Computed values

We ran DFT-HSE06 on Sn12Ge2IrTaO32 (Fmmm, orthorhombic) and found that its volume is 11.6 Å^3/atom. When KYSiS4 (P21, monoclinic) is calculated with DFT-HSE06, the calculated direct gap E_g^dir is 3.88 eV and the calculated E_g (with SOC) is 3.81 eV. When ZrNbGa2Al2 (C2/m, monoclinic) is calculated with DFT-r2SCAN, the formation energy from the elements is -0.46 eV atom⁻¹. We ran r2SCAN+rVV10 on K3LiMgAlSbAs2 (Ibam, orthorhombic) and found that its net magnetization is 0.00 μ_B/atom.